- AlGe₁₃C₂ (space group #8), dopants on nearby sites: HSE12s electronic density of states near the Fermi level (within about 0.4 eV) 0.108 states/eV per atom
- NbAgSe₃ (space group #63), (100) surface plane, 5.2 Å thick film: GAM electronic density of states near the Fermi level (within about 0.2 eV) 0.584 states/eV per atom
- Al₂MnSi (space group #194), Al-site Zn (Zn_Al), sublattice concentration 1/16: DFT-PBEsol substitutional energy 0.48 eV
- Al₂Ni₂PtRu, (110)-oriented film, ca. 8 Å thick, outermost aluminum exchanged for germanium: DFT-r2SCAN work function φ 4.92 eV